DFT results

Formula & System & Theory & Remark & Result \\
\hline
the reaction Sc(CH3NC(CH3)NCH2)* → Sc* + CH3NC(CH3)NCH2* on Al/Sc-terminated Al3Sc(111) & - & RPBE//rev-vdW-DF2 & no saddle was found on the path & energy of the highest point on the proposed path relative to the adsorbed reactant 1.30 eV \\
the reaction Rh(CH2CHCHCH2)(Cp)* → Rh(CH2CHCHCH2)* + (Cp)* on Rh(211) & - & optB88-vdW//rev-vdW-DF2 & the same calculation in rev-vdW-DF2 missed its lab check; no saddle, and the path may rise further & energy of the highest point on the proposed path relative to the adsorbed reactant 0.11 eV; maximum energy along the proposed reaction path, relative to the gas-phase reactant -3.68 eV \\
SiClI(ads) → SiCl(ads) + I(ads) on Si-terminated NiSi$_{2}$(111) & - & r2SCAN+rVV10//rev-vdW-DF2 & the same calculation in rev-vdW-DF2 missed its lab check; no saddle, as the path falls straight to the products; the top lies below the separated reactants or products & energy of the highest point on the proposed path relative to the adsorbed reactant -0.09 eV \\
reaction AlH(acac)* → Al(acac)* + H* on Mo(110) & acac: acetylacetonate & optB88-vdW//rev-vdW-DF2 & the same calculation in rev-vdW-DF2 missed its lab check; no saddle, as the path falls straight to the products & energy of the highest point on the proposed path relative to the adsorbed reactant 0.18 eV \\
Ni(cyclo[CCHCHCHCH])* dissociation on Al/Ni-terminated NiAl(110) (yielding Ni* + cyclo[CCHCHCHCH]*) & - & r2SCAN+rVV10//rev-vdW-DF2 & the same calculation in rev-vdW-DF2 missed its lab check; no saddle was found on the path & energy of the highest point on the proposed path relative to the adsorbed reactant 1.02 eV \\
the reaction ZnCl* → Zn* + Cl* on Co(0001) & - & optB88-vdW//rev-vdW-DF2 & the same calculation in rev-vdW-DF2 missed its lab check; no saddle was found on the path & energy of the highest point on the proposed path relative to the adsorbed reactant 0.13 eV \\
the reaction SiIOH* → OH* + SiI* on Si-terminated tetragonal MoSi2(112) & - & RPBE//rev-vdW-DF2 & no saddle, as the path falls straight to the products; further bonds break past the saddle & energy of the highest point on the proposed path relative to the adsorbed reactant 0.12 eV \\
Mo(HF)NF* → MoNF* + HF* on the Mo/N-terminated β-Mo$_{2}$N(001) surface & - & RPBE//rev-vdW-DF2 & no saddle, as the path falls straight to the products; the top lies below the separated reactants or products & energy of the highest point on the proposed path relative to the adsorbed reactant -0.18 eV \\
SiBrI(a) → SiBr(a) + I(a) on the Si-terminated (111) face of TiSi$_{2}$, Strukturbericht C54 & - & optB88-vdW//rev-vdW-DF2 & the same calculation in rev-vdW-DF2 missed its lab check; no saddle, as the path falls straight to the products & energy of the highest point on the proposed path relative to the adsorbed reactant 0.41 eV \\
Ti(NH$_{2}$)I$_{3}$(ads) → Ti(NH$_{2}$)I$_{2}$(ads) + I(ads) on TiN(100) with mixed N/Ti termination & - & rev-vdW-DF2 & this method missed its lab check; no saddle was found on the path & energy of the highest point on the proposed path relative to the adsorbed reactant 0.68 eV \\
splitting of surface-bound Ta(HCl)NCl$_{3}$ into surface-bound TaNCl$_{3}$ and HCl on the nitrogen-terminated (10$\bar{1}$1) face of the epsilon phase of TaN & - & r2SCAN+rVV10//rev-vdW-DF2 & the same calculation in rev-vdW-DF2 missed its lab check; the barrier may be far too high, as the path may not begin at the reactant's lowest pose; no saddle, as the path falls straight to the products; a reactant or product has no intact minimum; further bonds break past the saddle & energy of the highest point on the proposed path relative to the adsorbed reactant 0.63 eV \\
CH$_{2}$CO* dissociation into CH$_{2}$* and CO* on Ru(0001) & - & optB88-vdW//rev-vdW-DF2 & the same calculation in rev-vdW-DF2 missed its lab check; no saddle, as the path falls straight to the products & energy of the highest point on the proposed path relative to the adsorbed reactant 0.46 eV; maximum energy along the proposed reaction path, relative to the gas-phase reactant -1.54 eV \\
dissociation of Al(CH$_{3}$CH(CH$_{2}$)CH$_{3}$)I2* into AlI$_{2}$* and CH$_{3}$CH(CH$_{2}$)CH$_{3}$* on Al-terminated Al$_{3}$Ta(110) & - & optB88-vdW//rev-vdW-DF2 & the same calculation in rev-vdW-DF2 missed its lab check; no saddle was found on the path; the top lies below the separated reactants or products & energy of the highest point on the proposed path relative to the adsorbed reactant 0.31 eV; maximum energy along the proposed reaction path, relative to the gas-phase reactant -2.04 eV \\
reaction SiI4* → SiI3* + I* on Si-terminated ZrSi2(021) (axes c < a < b) & - & r2SCAN+rVV10//rev-vdW-DF2 & the same calculation in rev-vdW-DF2 missed its lab check; the barrier may be far too high, as the path may not begin at the reactant's lowest pose; it probably has a faster way to split; no saddle, as the path falls straight to the products & energy of the highest point on the proposed path relative to the adsorbed reactant 0.62 eV; maximum energy along the proposed reaction path, relative to the gas-phase reactant -0.88 eV \\
W–ring bond cleavage in adsorbed W(cyclo[CCHCHCHCH]) on W(110), giving W* and cyclo[CCHCHCHCH]* & - & r2SCAN+rVV10//rev-vdW-DF2 & the same calculation in rev-vdW-DF2 missed its lab check; no saddle, and the path may rise further & energy of the highest point on the proposed path relative to the adsorbed reactant 0.44 eV \\
NO* → N* + O* on Al-terminated γ-TiAl(110) & - & optB88-vdW//rev-vdW-DF2 & the same calculation in rev-vdW-DF2 missed its lab check; no saddle was found on the path & energy of the highest point on the proposed path relative to the adsorbed reactant 0.00 eV \\